First-principles data

| Crystal | Space group | Case | Theory | Remark | Result | expt. |
|---|---|---|---|---|---|---|
| SnCd2ZnO4 | P3m1, no. 156 | - | PET-OMat-S (machine-learned potential) | - | V/N 16.5 A^3/atom | - |
| Cs2AgSbCl6 double perovskite | - | - | GGA-PBEsol | - | static dielectric constant 12.7 | - |
| YGaAl4N6 | Cm, no. 8 | - | GGA-PBE | - | me* 0.27 m_e | - |
| BiSbSe2Te | R3m, no. 160 | (0001) biaxial strain, ε = +0.75% | PET-OMat-S+D3(BJ) (machine-learned potential) | - | energy difference ΔE with respect to the unstrained lattice 0.637 meV/atom; average in-plane stress (tensile positive) 0.436 GPa | - |
| Ge2Si | P3m1, no. 156 | - | GW (G0W0 from PBE) | - | computed energy gap 0.92 eV | - |
| Ir2PtNiSi4 | Pm, no. 6 | uniaxial strain ε = +2.4% along [100] | RPBE | - | density of states N(E) averaged over approximately EF ± 0.2 eV 0.280 states/eV per atom | - |
| ScPb2SbO6 | P4/mmm | P4/mmm order with 67% unlike pairs | GGA-PBEsol | - | energy per atom referenced to the Fm-3m atomic arrangement 41.39 meV/atom | - |
| Co2SSb2O | Pm, no. 6 | under biaxial strain of +1.5% in the (010) plane, other dimensions fixed | GGA-PBE | doubtful | density of states N(E) averaged over approximately EF ± 0.2 eV 0.246 states/eV per atom | - |
| Pb2CdI6 | P3m1, no. 156 | - | rev-vdW-DF2 | - | lattice parameter a 4.440 Å; unit cell dimension c 21.09 Å; D_calc 5.940 g/cm³; average nearest-neighbor distance 3.173 Å | - |
| Hf4In2BO | P-3m1 | - | PET-OMat-S (machine-learned potential) | - | Voigt–Reuss–Hill shear modulus 52.33 GPa; isotropic Young's modulus in the Voigt–Reuss–Hill (VRH) scheme 134.9 GPa; stiffness matrix element C11 160.6 GPa; stiffness matrix element C12 65.48 GPa; stiffness matrix element C13 80.29 GPa; stiffness matrix element C33 193.1 GPa | - |
| GaN | P-6m2, no. 187 | - | rVV10 | - | computed energy gap 1.03 eV | GaN (hexagonal): band gap = 3.51 eV (direct, extrapolated to 0 K) |
| Ag2Mg2CS | P4mm, no. 99 | - | WC | - | enthalpy of formation 0.12 eV/atom | - |